compound  symmetry  theory  result
Mn₂FeAl₃  #12  r2SCAN  crystal density 5.03 g/cm^3; formation energy with respect to competing phases 7 meV/atom; cohesive energy (E_coh) 3.95 eV per atom; electronic DOS g(E_F) 0.57 per eV per atom
NbMoSe₄  #187  r2SCAN+rVV10  crystal density 6.51 g/cm^3; formation energy with respect to competing phases 17 meV/atom; cohesive energy (E_coh) 4.79 eV per atom; electronic DOS g(E_F) 0.12 per eV per atom
B20 RuGe  P213  r2SCAN  crystal density 10.09 g/cm^3; formation energy with respect to competing phases 7 meV/atom; cohesive energy (E_coh) 5.35 eV per atom
barium tritelluride (BaTe₃)  #113  r2SCAN+rVV10  crystal density 6.16 g/cm^3; formation energy with respect to competing phases -10 meV/atom; cohesive energy (E_coh) 3.52 eV per atom
BaAuGa  #198  r2SCAN+rVV10  crystal density 8.07 g/cm^3; formation energy with respect to competing phases -44 meV/atom; cohesive energy (E_coh) 3.74 eV per atom; electronic DOS g(E_F) 0.23 per eV per atom
BiBO3  P21/c  r2SCAN+rVV10  crystal density 6.91 g/cm^3; formation energy with respect to competing phases 11 meV/atom; cohesive energy (E_coh) 5.47 eV per atom
TbFeSi  #129  r2SCAN+rVV10  crystal density 7.45 g/cm^3; formation energy with respect to competing phases 58 meV/atom; electronic DOS g(E_F) 0.78 per eV per atom
Cs₄ZrTe₄  #15  r2SCAN+rVV10  crystal density 4.15 g/cm^3; formation energy with respect to competing phases -25 meV/atom; cohesive energy (E_coh) 3.41 eV per atom